Computed values

gas-phase ligand exchange Ni(acac)2 + Al(CH3)3 → Ni(acac)(CH3) + Al(acac)(CH3)2, acac: acetylacetonate | r²SCAN-D4//ωB97X-D3(BJ) (remark: not checked against measurements; a ground state's spin is unsure) | enthalpy of the transition state at 298 K relative to the separated reactants for step 2 of 2 on the triplet pathway: -56.5 kJ mol⁻¹